Calculated properties

We ran PBEsol on a Re-for-Ag substitution in AgCNO (space group P21/m) (1 in 8) and found that its net spin moment of the cell is 4 μB and its largest spin moment on one atom is 3.461 μB.